- Ge3SSeTe [P1], neutral Te vacancy (site 2 of 2), 36-atom cell: HSE12s computed largest energy gap near the Fermi level 0.529 eV, computed gap between the highest occupied and lowest unoccupied levels 0.529 eV
- BaFGaO4Sr2 [I4/mcm], substitutional phosphorus impurity at the oxygen site (P_{O}), 1 out of 16: r2SCAN+rVV10 M_tot per cell 1 μB, maximum local spin moment 0.366 μB
- MnPt3 [P63/mmc]: HSEsol average DOS within approximately ±0.2 eV of the Fermi level 0.475 states/eV per atom, spin polarisation near the Fermi level -2.84 %, maximum local spin moment 4.275 μB [measured: MnPt3 (Pm-3m): ordered moment 3.6 μB (for Mn)]
- Pd2Ag7 [P-31m], In substituting for Ag (next to 10 Ag and 2 Pd), 1 in 21: DFT-r2SCAN (remark: doubtful) average DOS within approximately ±0.4 eV of the Fermi level 0.367 states/eV per atom